Computed values

Compound, Space group, System, Method, Result
CaBGeN, P4/nmm, -, LAK, density of states N(E) averaged over approximately EF ± 0.2 eV 0.148 states/eV per atom
Li2PdSb, F-43m, -, GGA-PBE, density of states N(E) averaged over approximately EF ± 0.2 eV 0.332 states/eV per atom; average band velocity magnitude at EF 7.704 10⁵ m/s
SnVO4, Cmmm, +3.6% [100]/[001] shear strain, AM05, density of states N(E) averaged over approximately EF ± 0.2 eV 0.388 states/eV per atom; degree of spin polarisation around EF 99.79 %; largest local magnetic moment (spin contribution) 1.000 μB; E(ε) − E(0) 5.853 meV per atom; shear component of the stress tensor 4.651 GPa
CoCu2Al, Cmmm, -, vdW-DF-cx, density of states N(E) averaged over approximately EF ± 0.2 eV 0.676 states/eV per atom; average band velocity magnitude at EF 2.961 10⁵ m/s; degree of spin polarisation around EF -47.30 %; largest local magnetic moment (spin contribution) 1.369 μB
body-centered cubic Ti, -, -, WC, density of states N(E) averaged over approximately EF ± 0.2 eV 2.310 states/eV per atom; average band velocity magnitude at EF 2.967 10⁵ m/s
FeB4, Pnnm, -2.4% biaxial (100) strain at constant perpendicular cell length, LDA, density of states N(E) averaged over approximately EF ± 0.2 eV 0.310 states/eV per atom; E(ε) − E(0) 20.98 meV per atom; avg. in-plane stress (+ = tension) -21.66 GPa
PdSi, Pmmn, with the lattice vectors of NiSi, GGA-PBE, density of states N(E) averaged over approximately EF ± 0.2 eV 0.219 states/eV per atom; average band velocity magnitude at EF 6.862 10⁵ m/s
VTe2, -, "sheet, in-plane strain: +2%, biaxial", r²SCAN, density of states N(E) averaged over approximately EF ± 0.2 eV 0.631 states/eV per atom; degree of spin polarisation around EF 76.63 %; largest local magnetic moment (spin contribution) 1.562 μB; mean in-plane 2D stress (positive = tensile) 1.241 N/m